DFT results

| Compound | Space group | System | Functional | Result |
|---|---|---|---|---|
| hexagonal Cs3In2Br9 | No. 194 | window: 120 400 | r2SCAN+rVV10 | Raman shift of the strongest line from 120 to 400 cm⁻¹ 159 cm⁻¹; differential Raman cross-section per unit volume of the most intense peak between 120 and 400 cm⁻¹ 337.7 10⁻⁹ per cm and steradian; differential Raman cross-section per unit volume summed over all non-LO lines between 120 and 400 cm⁻¹ 559.2 10⁻⁹ per cm and steradian; fraction of the full spectrum's integrated Raman intensity due to the strongest line from 120 to 400 cm⁻¹ 32 %; ω_max(Γ) without LO-TO splitting 215 cm⁻¹ |
| monoclinic TbLuW2C3 | No. 8 | - | r²SCAN | density 12.12 g/cm3; energy above the convex hull of competing phases 5 meV per atom; DOS at the Fermi level 0.21 per eV per atom |